Calculated properties

Task: estimate the r2SCAN result for neutral antisite Rh on the Te sublattice (Rh_Te) in a sheet of GeRhTe₃ (30-atom cell, from the pure elements) (remark: doubtful: a missing or small moment may come from starting with too little spin, or none).
Answer: defect formation enthalpy ΔHf 2.72 eV

Task: estimate the PET-OMat-S (machine-learned potential) result for a neutral Fe vacancy in FeCo3B4 in Pm (32-atom cell, from the pure elements).
Answer: defect formation enthalpy ΔHf 1.58 eV

Task: estimate the PBEsol result for neutral antisite Sb on the In sublattice (Sb_In) (next to 3 As and 1 Sb) in In₂Al₆AsSb₇ in #156 (48-atom cell, from the pure elements).
Answer: defect formation enthalpy ΔHf 1.43 eV

Task: estimate the PBEsol result for a neutral native P interstitial (Pᵢ) in Y₂RuNi₃P₄ in #115 (30-atom cell, from the pure elements).
Answer: defect formation enthalpy ΔHf 3.23 eV

Q: What does rev-vdW-DF2 give for a neutral Li interstitial in In4Se3S in Pmm2 (32-atom cell, from the pure elements) (remark: doubtful: it includes the strain energy of another functional's geometry)?
A: The defect formation enthalpy ΔHf is -0.73 eV.

Task: estimate the MS-B86bl result for a neutral Pd-on-Fe antisite in Fe12PtPd3 in Im-3m (32-atom cell, from the pure elements) (remark: doubtful: it includes the strain energy of another functional's geometry).
Answer: defect formation enthalpy ΔHf -0.30 eV

Q: What does r2SCAN+SOC give for neutral antisite Pd on the Hf sublattice (Pd_Hf) in Hf₂Pd₉Sn in #123 (24-atom cell, from the pure elements) (remark: doubtful: it includes the strain energy of another functional's geometry)?
A: The defect formation enthalpy ΔHf is 3.51 eV.

Q: What does LDA give for a neutral vacancy on the Cu sublattice (V_Cu) in AuCu₂Zn in #123 (32-atom cell, from the pure elements) (remark: doubtful: it includes the strain energy of another functional's geometry)?
A: The defect formation enthalpy ΔHf is 1.21 eV.